Simulation summary

compound  space group  system  method  remark  result
ZrVS₂Se₂  P6̄m2  lattice parameters set to MoVS₂Se₂ values  DFT-PBEsol  -  net magnetic moment μ 0.12 μB/atom
Pb2TeSe6  P-31m  -  rev-vdW-DF2  without LO-TO splitting  highest-frequency Γ mode without LO–TO splitting 150 cm-1
As₂STe₂  R3̄m  -  TM  -  conduction-band effective mass 0.10 m_0
Ti₅Nb₄Al  P4/mmm  -  PET-OMAD-S (machine-learned potential)  -  Voigt–Reuss–Hill shear modulus 15.09 GPa; Hill-averaged Young's modulus 43.39 GPa; elastic constant C11 126.8 GPa; elastic constant C12 105.2 GPa; elastic constant C13 108.1 GPa; elastic constant C33 146.9 GPa
Tl₂SnF₂Cl₄  C2/m  (001) plane strained biaxially by +2%, remaining dimensions unchanged  r2SCAN+rVV10  -  computed direct band gap 3.893 eV
RuCrAs₂  Pmc2₁  lattice parameters set to RuCrP₂ values  DFT-r2SCAN  -  density of states N(E) averaged over approximately EF ± 0.2 eV 0.795 states/eV per atom
ordered Cd₀.₄Hg₀.₂Zn₀.₄Te  R3m  R3m ordered phase, 10% dissimilar pairs  DFT-HSE06  -  computed bandgap 0.87 eV
MoCr5AlGa  Pmm2  -1.2% biaxial strain in the (001) plane  GAM  -  computed bandgap 0.00 eV